Simulation summary

Within PBEsol, Sn₄SiGe₃ [P3m1, trigonal] (biaxial ε∥ = +3%, (0001) plane) is found to have a lattice strain perpendicular to the (0001) planes of -1.429 %.